DFT results

According to PBEsol ΔSCF on r²SCAN geometries, a substitutional boron impurity at the gallium site paired with interstitial lithium in hexagonal gallium mononitride (charge +1, atom: Li with 5 N at 1.87 to 2.29 Å, 1 B at 2.11 Å and 5 Ga at 2.25 to 2.54 Å, part of the defect) (remark: such values missed their lab check, which had only other elements) has a Li 1s core-level shift with respect to Li_Ga in the -2 charge state of 3.55 eV.